[HSE06 hybrid DFT] monoclinic hafnium(IV) oxide, Co interstitial (Co_i), charge +2, spin 1/2, about Ci symmetry, nucleus: Hf with 7 O at 2.02 to 2.27 Å, 4.69 Å from the atom with the most spin, mean of 2 alike (remark: hardly checked against measurements for such a metal; the isotropic part lacks core polarization): ¹⁷⁷Hf Fermi contact hyperfine interaction = 2.81 MHz, ¹⁷⁷Hf anisotropic hyperfine parameter b (A∥ = a + 2b) = 0.43 MHz